Within r2SCAN+rVV10, BH3(ads) on a-Al2O3, OH site density 7.2 /nm² (molecular adsorption, coverage 0.90 nm⁻²) (remark: one small patch, and a learned potential made the glass; the surface is metastable, as it has a lower form; a bond of the surface opens) is found to have a shortest bond from adsorbate B to surface O of 1.58 angstrom and a largest B-H bond length change upon adsorption of 0.045 angstrom.